When CsCl-type MnHg is calculated with MS2 (remark: not the ground state), the density of states within about 0.2 eV of the Fermi level is 0.476 states/eV per atom, the mean Fermi velocity is 7.216 10⁵ m/s, the spin polarisation near the Fermi level is -42.59 % and the largest spin moment on one atom is 3.994 μB. In experiments on it, the ordered moment is 3.7 μB (powder, for Mn, neutron diffraction).
We ran PW91 on Fe5Co3Ni2 (Cmmm) (under biaxial strain of +2% in the (001) plane) and found that its density of states within about 0.2 eV of the Fermi level is 1.012 states/eV per atom, its spin polarisation near the Fermi level is -54.63 % and its largest spin moment on one atom is 2.618 μB.
When ZrTi2N2O (I4mm) (under biaxial strain of +1% in the (100) plane) is calculated with PBE, the density of states within about 0.2 eV of the Fermi level is 0.528 states/eV per atom.
We ran r2SCAN on PdNiGe2 (P21/m) and found that its density of states within about 0.2 eV of the Fermi level is 0.329 states/eV per atom.
We ran PBEsol on Ir3Co5 (Fmm2) (remark: doubtful) and found that its density of states within about 0.2 eV of the Fermi level is 1.125 states/eV per atom.
We ran PBEsol on L12 yttrium trialuminide and found that its density of states within about 0.2 eV of the Fermi level is 0.315 states/eV per atom, its mean Fermi velocity is 7.795 10⁵ m/s, its shear modulus (Hill average) is 65.58 GPa, its Young's modulus (Hill average) is 155.0 GPa, its elastic constant C11 is 165.0 GPa and its elastic constant C12 is 39.37 GPa.
We ran PBE on niobium monophosphide (P-6m2) and found that its density of states within about 0.2 eV of the Fermi level is 0.270 states/eV per atom.
When a sheet of HfNbS4 (-2% biaxial strain in its plane) is calculated with r2SCAN, the density of states within about 0.2 eV of the Fermi level is 0.320 states/eV per atom.
We ran PBEsol on TaWMo2P4 (Pmm2) and found that its density of states within about 0.2 eV of the Fermi level is 0.384 states/eV per atom.
When ordered W0.5Mo0.5 (Amm2) (-1.5% axial strain in the [010] direction) is calculated with r2SCAN, the density of states within about 0.2 eV of the Fermi level is 0.488 states/eV per atom.
When copper aluminum dioxide (I4mm) (P = 8 GPa) is calculated with r²SCAN+D3(BJ), the density of states within about 0.2 eV of the Fermi level is 0.280 states/eV per atom and the mean Fermi velocity is 3.074 10⁵ m/s.
When Cu2BiCl (R3m) is calculated with RPBE, the density of states within about 0.2 eV of the Fermi level is 0.234 states/eV per atom.
We ran r2SCAN on Zr2HF (P-4m2) (at 6 GPa) and found that its density of states within about 0.2 eV of the Fermi level is 0.393 states/eV per atom.
We ran WC on PtCu (P3m1) and found that its density of states within about 0.2 eV of the Fermi level is 0.546 states/eV per atom.
We ran LDA on Pd3Ni5 (Pm) (under biaxial strain of +2.4% in the (001) plane) and found that its density of states within about 0.2 eV of the Fermi level is 2.025 states/eV per atom, its spin polarisation near the Fermi level is -78.69 % and its largest spin moment on one atom is 0.723 μB.
We ran SCAN on WC-type niobium(III) nitride (under biaxial strain of +0.75% in the (0001) plane) and found that its density of states within about 0.2 eV of the Fermi level is 0.095 states/eV per atom, its energy relative to the unstrained cell is 2.619 meV/atom and its mean in-plane stress, positive in tension is 5.662 GPa.